HSE06 hybrid DFT predicts that cubic boron arsenide [No. 216] (+3% uniaxial strain along [001], other dimensions held) has a lowest zone-centre optic mode frequency (negative when imaginary) of 694.8 cm⁻¹.
DFT (PBEsol) predicts that Co1 Ir1 Nb1 Ru1 [No. 47] (+0.8% biaxial strain in the (001) plane) has a lowest zone-centre optic mode frequency (negative when imaginary) of 142.4 cm⁻¹.
r2SCAN meta-GGA predicts that Ag1 In2 Na1 S4 [No. 82] has a lowest zone-centre optic mode frequency (negative when imaginary) of 47.33 cm⁻¹.
DFT (PBEsol) gives LiBeP [P4/nmm] a lowest zone-centre optic mode frequency (negative when imaginary) of 196.0 cm⁻¹, an average κL at 300 K of 10.03 W/(m·K), a phonon thermal conductivity κph in the plane normal to c at 300 K of 12.23 W/(m·K), a lattice contribution to the c-axis thermal conductivity at 300 K of 5.615 W/(m·K) and a lattice thermal conductivity (κxx + κyy + κzz)/3 at 300 K with one isotope per element of 10.13 W/(m·K).
MACE-MPA-0 (machine-learned potential) predicts that Ni2 Pd1 Sn1 [No. 63] has a lowest zone-centre optic mode frequency (negative when imaginary) of 63.10 cm⁻¹.
r2SCAN meta-GGA predicts that Co3 Ga4 Mn1 [No. 123] (+2% uniaxial strain along [001]) has a lowest zone-centre optic mode frequency (negative when imaginary) of 86.76 cm⁻¹.
PET-OMat-S+D3(BJ) (machine-learned potential) gives LiCuHfBr6 [R3] a lowest zone-centre optic mode frequency (negative when imaginary) of 47.30 cm⁻¹.
PET-OMat-S (machine-learned potential) predicts that RbKTe5 [Cm] has a lowest zone-centre optic mode frequency (negative when imaginary) of 40.46 cm⁻¹.